Computed values

Calculations on an O atom (bonded to 1 In and 2 Ga; 2.91 Å from the defect) at interstitial H (charge -1; as H on metal; nearest metals Zn at 1.6 Å, Zn at 1.8 Å, Ga at 2.8 Å, Ga at 3.0 Å and In at 3.1 Å) in amorphous phase of InGaZnO4 (3 K/ps quench) with r2SCAN meta-GGA (remark: not checked against measurements; a learned potential made the glass; usually not the lowest form at this charge; without the cell's charged background, about 0.2 eV higher per unit of positive charge; with the core hole its sign may differ) yield an initial-state ΔBE(O 1s) vs. the O mean in the defect-free film of 0.17 eV and an O 1s binding energy shift in the initial-state approximation, relative to the same atom without the defect of -0.09 eV.